Computed values

* monolayer WSi2N4 stacked on monolayer Mo0.75W0.25Te2: r2SCAN+rVV10 interface binding energy 18.5 meV/Å², vertical distance between the layers 3.61 angstrom, interface dipole potential step -0.157 eV
* tetragonal CdGeAs2(101) covered by cubic ZnTe(110): r2SCAN+rVV10 ideal work of separation 0.472 J/m^2, minimum atom–atom distance between film and substrate 2.37 angstrom, interfacial dipole energy 0.260 eV
* cubic Fe(100) covered by cubic HfN(100): r2SCAN+rVV10 ideal work of separation 2.24 J/m^2, minimum atom–atom distance between film and substrate 2.14 angstrom, junction contact potential -1.67 eV
* PtTl2 intermetallic (I4/mcm): r2SCAN meta-GGA incompressibility 75 GPa
* CuAu(101)/N-terminated ε-Fe2N-type Ta2N(−12−11) stack: r2SCAN+rVV10 ideal work of separation 2.63 J/m^2, interfacial work of adhesion (bounded above by 2γ of the metal) 2.63 J/m^2, Young's contact angle 29.3 degrees, interface distance d_int 1.49 angstrom
* MnCo8 intermetallic (I4/mmm): r2SCAN meta-GGA total magnetic moment per atom 2.00 μB per atom
* C2/m NbSb2(20-1) on I4/mmm NbGa3(101), fit 3: r2SCAN+rVV10 ideal work of separation 2.26 J/m^2, minimum atom–atom distance between film and substrate 2.63 angstrom, junction contact potential 0.301 eV
* Fm-3m LaSe(100) on Pbcn Mo2C(101): r2SCAN+rVV10 ideal work of separation 2.02 J/m^2, minimum atom–atom distance between film and substrate 2.54 angstrom, junction contact potential -2.07 eV
* film of hexagonal Co(10-10) on orthorhombic Sr2Ge(001): r2SCAN+rVV10 with HSE06 band edges (remark: this method failed a lab check: a barrier's change between two metals on one substrate) Schottky barrier Φn 0.425 eV, Schottky barrier Φp 0.358 eV
* Lu3Ta on amorphous HfO2: r2SCAN with HSE06 band edges (remark: a learned potential made the glass; doubtful) Schottky barrier Φp 4.49 eV
* Mg2AsN3(100) (Cmc21): HSE06, as a correction to r2SCAN HSE06 depth of the valence band maximum below the vacuum level 5.12 eV, E_vac − EC (HSE06) 1.02 eV
* Fm-3m RbCl(100) on R-3c GaF3(10-11), fit 2: r2SCAN+rVV10 ideal work of separation 0.538 J/m^2, minimum atom–atom distance between film and substrate 2.20 angstrom, interfacial dipole energy -1.66 eV
* MoSi2N4 on arsenene: HSE06 with r2SCAN's spin-orbit shift theoretical band gap Eg of arsenene 2.12 eV, theoretical band gap Eg of MoSi2N4 2.40 eV
* Mg in Al at 400 K: r2SCAN meta-GGA grain-boundary segregation free energy ΔG_seg -0.342 eV, E_seg at the most stable site -0.421 eV, volume change per dissolved impurity atom 5.55 Å³
* AlP0.0625Sb0.9375/InAs heterojunction (substrate: GaSb(001)): HSE06 with spin–orbit coupling electron barrier from AlP0.0625Sb0.9375 into InAs -1.38 eV, hole barrier from AlP0.0625Sb0.9375 into InAs 0.158 eV, theoretical band gap Eg of AlP0.0625Sb0.9375 1.49 eV, theoretical band gap Eg of InAs 0.263 eV
* Y4PuSe5 (yttrium plutonium selenide) (Immm): r2SCAN meta-GGA ρ 6.81 g/cm^3, decomposition energy ΔEd (compound minus competing phases) 1 meV per atom, atomization energy per atom 5.24 eV/atom, total DOS at the Fermi energy 0.54 per eV per atom